tetragonal UCoGa5 in P4/mmm, Ir(Co) center, 1 out of 4 by TM => density of states within about 0.4 eV of the Fermi level 0.861 states/eV per atom
Nb3S4 in P63/m, Ti substituting for Nb, 1 in 12 by optB88-vdW => density of states within about 0.4 eV of the Fermi level 0.420 states/eV per atom
Ti2InN MAX phase, Na(In) center, 1 out of 8 by PBEsol => density of states within about 0.4 eV of the Fermi level 0.563 states/eV per atom
rhombohedral LaYSbTe in R3m, Bi(Sb) center, 1 out of 7 by HSEsol => density of states within about 0.4 eV of the Fermi level 0.371 states/eV per atom
hexagonal Ca5Ir3O12 in P-62m by optB88-vdW => density of states within about 0.4 eV of the Fermi level 0.542 states/eV per atom
Rb5Hg19 in I4/m, Au substituting for Hg (4-fold site), 1 in 19 by r2SCAN => density of states within about 0.4 eV of the Fermi level 0.324 states/eV per atom
tetragonal Hf5CN4 in I4/mmm, neutral Va(Hf) center (next to 1 C and 5 N), simulation box of 50 atoms by PBEsol => density of states within about 0.4 eV of the Fermi level 0.239 states/eV per atom
hexagonal HfIr6Si4 in P-6m2, neutral Va(Ir) center (12-fold site), simulation box of 33 atoms by PBEsol => density of states within about 0.4 eV of the Fermi level 0.377 states/eV per atom